Simulation summary

IrRh6Zn (P4/mmm) / PET-OMAD-S (machine-learned potential) / elastic stiffness c44 168.4 GPa / ν (Hill average) 0.256 / polycrystalline P-wave velocity 5.808 km/s / polycrystalline shear wave velocity 3.327 km/s / Debye temperature from elastic constants 461.8 K
tetragonal ZrAgGe (#139) / PET-OMat-S (machine-learned potential) / elastic stiffness c44 44.40 GPa / ν (Hill average) 0.281 / polycrystalline P-wave velocity 4.760 km/s / polycrystalline shear wave velocity 2.627 km/s / Debye temperature from elastic constants 328.1 K
tetragonal ordered Sr0.5Ca0.5Se2 (#125) / PET-OMAD-S (machine-learned potential) / elastic stiffness c44 26.12 GPa / ν (Hill average) 0.263 / polycrystalline P-wave velocity 4.131 km/s / polycrystalline shear wave velocity 2.344 km/s / Debye temperature from elastic constants 265.3 K
tetragonal RuCo2AlC (#123) / MACE-MPA-0 (machine-learned potential) / elastic stiffness c44 76.19 GPa / ν (Hill average) 0.305 / polycrystalline P-wave velocity 6.740 km/s / polycrystalline shear wave velocity 3.569 km/s / Debye temperature from elastic constants 531.1 K
tetragonal LiMnAu4Zn2 (#123) / PET-OMat-S (machine-learned potential) (remark: not the ground state) / elastic stiffness c44 51.67 GPa / ν (Hill average) 0.412 / polycrystalline P-wave velocity 3.067 km/s / polycrystalline shear wave velocity 1.184 km/s / Debye temperature from elastic constants 158.7 K
MgTaCoAu (P4mm) / PET-OMat-S (machine-learned potential) / elastic stiffness c44 54.07 GPa / ν (Hill average) 0.323 / polycrystalline P-wave velocity 3.337 km/s / polycrystalline shear wave velocity 1.706 km/s / Debye temperature from elastic constants 223.9 K
tetragonal W4Ag (#87) / SevenNet-l3i5 (machine-learned potential) / elastic stiffness c44 112.8 GPa / ν (Hill average) 0.369 / polycrystalline P-wave velocity 4.519 km/s / polycrystalline shear wave velocity 2.056 km/s / Debye temperature from elastic constants 271.1 K
trigonal RuCo2NiAl2 (#156) / DFT (LDA) (remark: doubtful) / elastic stiffness c44 84.40 GPa / magneto-crystalline anisotropy energy per atom (positive values indicate an easy axis) 0.045 meV atom⁻¹ / volumetric magnetocrystalline anisotropy Kmc (positive for easy axis, negative for easy plane) 0.640 MJ/m³ / μ_orb of the most magnetic element 0.009 μB / ν (Hill average) 0.310 / polycrystalline P-wave velocity 6.650 km/s
Mg4PdCu2 (R-3m) / PET-OMat-S (machine-learned potential) / elastic stiffness c44 31.57 GPa / ν (Hill average) 0.288 / polycrystalline P-wave velocity 4.659 km/s / polycrystalline shear wave velocity 2.542 km/s / Debye temperature from elastic constants 324.8 K
trigonal Cd2SnSSe2 (#164) / PET-MAD-S 1.6 (machine-learned potential) / elastic stiffness c44 30.33 GPa / ν (Hill average) 0.312 / polycrystalline P-wave velocity 3.974 km/s / polycrystalline shear wave velocity 2.078 km/s / Debye temperature from elastic constants 242.2 K
IrIn2 (Fm-3m) / DFT-r2SCAN / elastic stiffness c44 36.42 GPa / ν (Hill average) 0.367 / polycrystalline P-wave velocity 3.930 km/s / polycrystalline shear wave velocity 1.804 km/s / Debye temperature from elastic constants 217.9 K
In4P3Bi (I-42m) / GFN1-xTB (tight binding) / elastic stiffness c44 26.98 GPa / ν (Hill average) 0.337 / polycrystalline P-wave velocity 4.028 km/s / polycrystalline shear wave velocity 1.995 km/s / Debye temperature from elastic constants 214.9 K
La2Ni17 (R-3m) / PET-OMat-S (machine-learned potential) / elastic stiffness c44 61.82 GPa / ν (Hill average) 0.301 / polycrystalline P-wave velocity 5.239 km/s / polycrystalline shear wave velocity 2.797 km/s / Debye temperature from elastic constants 396.2 K
tetragonal Ba4AsTe2I (#139) / PET-MAD-S 1.6 (machine-learned potential) / elastic stiffness c44 11.09 GPa / ν (Hill average) 0.255 / polycrystalline P-wave velocity 3.197 km/s / polycrystalline shear wave velocity 1.834 km/s / Debye temperature from elastic constants 173.6 K
tetragonal Co4AgIr (#123) / PET-OMat-S (machine-learned potential) / elastic stiffness c44 102.6 GPa / ν (Hill average) 0.280 / polycrystalline P-wave velocity 4.780 km/s / polycrystalline shear wave velocity 2.642 km/s / Debye temperature from elastic constants 375.6 K
tetragonal FePd6Cu (#123) / DFT-PBEsol / elastic stiffness c44 99.64 GPa / ν (Hill average) 0.343 / polycrystalline P-wave velocity 5.059 km/s / polycrystalline shear wave velocity 2.474 km/s / Debye temperature from elastic constants 344.2 K
rhombohedral Ta2GaC (#166) / PET-MAD-S 1.6 (machine-learned potential) / elastic stiffness c44 51.37 GPa / ν (Hill average) 0.331 / polycrystalline P-wave velocity 4.434 km/s / polycrystalline shear wave velocity 2.229 km/s / Debye temperature from elastic constants 307.5 K
Au6NiBi (P4/mmm) / PET-OMat-S (machine-learned potential) / elastic stiffness c44 2.08 GPa / ν (Hill average) 0.475 / polycrystalline P-wave velocity 2.696 km/s / polycrystalline shear wave velocity 0.590 km/s / Debye temperature from elastic constants 75.69 K
rhombohedral Ir3Sn4 (#166) / MACE-MPA-0 (machine-learned potential) / elastic stiffness c44 64.51 GPa / ν (Hill average) 0.372 / polycrystalline P-wave velocity 4.110 km/s / polycrystalline shear wave velocity 1.853 km/s / Debye temperature from elastic constants 226.9 K
tetragonal V3W2Al (#123) / PET-OMat-S (machine-learned potential) / elastic stiffness c44 68.06 GPa / ν (Hill average) 0.324 / polycrystalline P-wave velocity 5.312 km/s / polycrystalline shear wave velocity 2.708 km/s / Debye temperature from elastic constants 369.1 K
rhombohedral NiCr2TiO6 (#146) / PET-OMat-S (machine-learned potential) / elastic stiffness c44 101.4 GPa / ν (Hill average) 0.284 / polycrystalline P-wave velocity 7.988 km/s / polycrystalline shear wave velocity 4.388 km/s / Debye temperature from elastic constants 669.3 K
rhombohedral ordered LuTe0.5S0.5 (#166) / PET-OMat-S (machine-learned potential) / elastic stiffness c44 57.29 GPa / ν (Hill average) 0.304 / polycrystalline P-wave velocity 3.748 km/s / polycrystalline shear wave velocity 1.987 km/s / Debye temperature from elastic constants 231.2 K
Zr3S (P6322) / DFT-PBEsol / elastic stiffness c44 43.70 GPa / ν (Hill average) 0.347 / polycrystalline P-wave velocity 5.387 km/s / polycrystalline shear wave velocity 2.610 km/s / Debye temperature from elastic constants 316.1 K
BiAsO4 (I41/amd) / MACE-MPA-0 (machine-learned potential) / elastic stiffness c44 34.77 GPa / ν (Hill average) 0.342 / polycrystalline P-wave velocity 4.872 km/s / polycrystalline shear wave velocity 2.390 km/s / Debye temperature from elastic constants 325.8 K
Ti2Se (P63/mmc) / PET-MAD-S 1.6 (machine-learned potential) / elastic stiffness c44 83.36 GPa / ν (Hill average) 0.245 / polycrystalline P-wave velocity 6.099 km/s / polycrystalline shear wave velocity 3.543 km/s / Debye temperature from elastic constants 451.3 K
hexagonal ordered Sc1.5Ga0.5N (#194) / PET-OMat-S (machine-learned potential) / elastic stiffness c44 73.50 GPa / ν (Hill average) 0.217 / polycrystalline P-wave velocity 7.228 km/s / polycrystalline shear wave velocity 4.344 km/s / Debye temperature from elastic constants 586.6 K
tetragonal CdZn2HgS4 (#82) / PET-MAD-S 1.6 (machine-learned potential) / elastic stiffness c44 32.65 GPa / ν (Hill average) 0.348 / polycrystalline P-wave velocity 4.248 km/s / polycrystalline shear wave velocity 2.052 km/s / Debye temperature from elastic constants 243.5 K
tetragonal Sc2GeTe (#122) / PET-OMat-S (machine-learned potential) / elastic stiffness c44 4.91 GPa / ν (Hill average) 0.446
RbZn4P3 (R-3m), on the lattice of KZn4P3 / MACE-MPA-0 (machine-learned potential) / elastic stiffness c44 20.92 GPa / ν (Hill average) 0.301 / polycrystalline P-wave velocity 4.319 km/s / polycrystalline shear wave velocity 2.304 km/s / Debye temperature from elastic constants 279.4 K
InGaSe3 (P63/mmc) / MACE-MPA-0 (machine-learned potential) / elastic stiffness c44 19.32 GPa / ν (Hill average) 0.411
tetragonal Sr2TaO4 (#139) / MACE-MPA-0 (machine-learned potential) / elastic stiffness c44 43.87 GPa / ν (Hill average) 0.315 / polycrystalline P-wave velocity 5.439 km/s / polycrystalline shear wave velocity 2.827 km/s / Debye temperature from elastic constants 383.6 K
tetragonal Y2NiGa (#123) / MACE-MPA-0 (machine-learned potential) / elastic stiffness c44 38.56 GPa / ν (Hill average) 0.285 / polycrystalline P-wave velocity 4.414 km/s / polycrystalline shear wave velocity 2.422 km/s / Debye temperature from elastic constants 289.7 K